Simulation summary

| Formula | Space group | Case | Theory | Remark | Result |
|---|---|---|---|---|---|
| Mo2S3Te | P3m1 | - | r²SCAN+rVV10 | - | lowest optical-branch frequency at the BZ center (negative for an imaginary mode) 27.52 1/cm |
| ZrCoAs | F4̄3m | ε_biax = +1.2% in the (001) plane | DFT (LDA) | - | strain-induced change in total energy 4.687 meV per atom; mean biaxial stress (tension positive) 4.032 GPa |
| MgCdZn₂S₄ | I4̄2m | uniaxial strain ∥ [110]: +1.5% | hybrid DFT (HSE06) | - | calculated electronic band gap 3.2 eV |
| SrCaMn₄P₄ | Cmmm | - | MACE-MPA-0 (machine-learned potential) | doubtful: it relaxed to a cell whose proportions differ from the given one's by over 8% | polycrystalline shear wave velocity 2.964 km s⁻¹; Debye temperature from elastic wave velocities 386.1 K |
| Li₂CdI₄ | Cmmm | - | DFT-PBEsol | without LO-TO splitting | maximum zone-center phonon frequency (no LO-TO splitting) 270 1/cm |
| NbW2CN2 | Cm | - | SevenNet-0 (machine-learned potential) | - | E_form -0.4 eV per atom |
| MgCuInS3 | Cm | - | DFT (r2SCAN) | - | volume 22 Å³ per atom |
| LaTiRh₂Zn | I4̄m2 | cell parameters taken from LaTiPt₂Zn | DFT (r2SCAN) | without LO-TO splitting | maximum zone-center phonon frequency (no LO-TO splitting) 233 1/cm |
| Al₂SbAs | P4̄m2 | 1/1 superlattice | DFT (r2SCAN) | - | density ρ 3.995 g/cc; average nearest-neighbour interatomic distance 2.536 Å; lattice parameter along the a axis 4.191 Å; unit cell dimension c 5.933 Å; mean interatomic distance between arsenic and its 4 nearest neighbouring atoms 2.504 Å; mean interatomic distance between antimony and its 4 nearest neighbouring atoms 2.634 Å |
| LaAuGa | Imm2 | - | DFT (r2SCAN) | - | density ρ 9.669 g/cc; average nearest-neighbour interatomic distance 2.849 Å; lattice parameter along the a axis 4.648 Å; unit-cell edge length b 7.538 Å; unit cell dimension c 7.953 Å; avg. NN distance at the Au site (3 neighbors) 2.700 Å |
| In2Al2PSb2As | Pmm2 | - | DFT-PBEsol | - | vL (polycrystal) 4.480 km s⁻¹; polycrystalline shear wave velocity 2.451 km s⁻¹; Debye temperature from elastic wave velocities 268.8 K |
| SrPdSi₃ | I4mm | - | DFT-PBEsol | - | lowest optical-branch frequency at the BZ center (negative for an imaginary mode) 127.7 1/cm; ab-plane electron-phonon resistivity at room temperature 15.64 μΩ·cm; ρc (phonon-limited, 300 K) 31.29 μΩ·cm; EPC constant λ 0.472; conduction-electron mean free path at room temperature 8.237 nm |
| YScIn₂N₄ | R3̄m | - | MVS | - | electron effective mass m* 0.59 m_e |
| Sc₂GaCu₃O₆ | C2/m | - | MS-B86bl | - | electron effective mass m* 0.68 m_e |
| SnGe6Si | P3m1 | - | MS2 | - | E_form 0.1 eV per atom |
| Co₄NiPtGa₆ | I4/mmm | - | AM05 | doubtful: it includes the strain energy of another functional's geometry | mixing enthalpy with respect to P4/mmm Co₂NiGa₃ and P4/mmm Co₂PtGa₃ 0.895 meV per atom |
| AlB₃P₄ | Cm | - | CHGNet 0.3.0 (machine-learned potential) | - | volume 14 Å³ per atom |
| CaIrRuGe₂ | I4̄m2 | - | DFT (r2SCAN) | without LO-TO splitting | maximum zone-center phonon frequency (no LO-TO splitting) 275 1/cm |
| Ti4CP2N | P-3m1 | - | PET-OMAD-S (machine-learned potential) | - | lowest optical-branch frequency at the BZ center (negative for an imaginary mode) 165.1 1/cm |
| Ge4SSe3 | R-3m | - | DFT-PBEsol | - | density ρ 5.569 g/cc; average nearest-neighbour interatomic distance 2.743 Å; lattice parameter along the a axis 3.895 Å; unit cell dimension c 38.10 Å; avg. NN distance at the Ge site (6 neighbors) 2.753 Å |
| HfSnO4 | I-4m2 | - | PBEsol on HSE06 bands+SOC | - | spherically averaged electron mobility μn (300 K) 155.2 cm²/Vs; basal-plane electron mobility at room temperature 154.9 cm²/Vs; μe,∥c (300 K) 155.8 cm²/Vs |
| Mg2Pd3Sb | P-3m1 | +1.2% biaxial strain in the (0001) plane | PET-MAD-S 1.6 (machine-learned potential) | - | lowest optical-branch frequency at the BZ center (negative for an imaginary mode) 65.26 1/cm |
| La₂IBr₅ | Cm | - | SevenNet-l3i5+D3(BJ) (machine-learned potential) | - | E_form -2.2 eV per atom |
| TiAu₄Al₃ | P4/mmm | - | hybrid DFT (HSE06) | - | elastic stiffness c33 191.3 GPa; elastic stiffness c44 34.33 GPa; polycrystalline Poisson's ratio ν (Hill average) 0.392; vL (polycrystal) 4.008 km s⁻¹; polycrystalline shear wave velocity 1.687 km s⁻¹; Debye temperature from elastic wave velocities 224.2 K |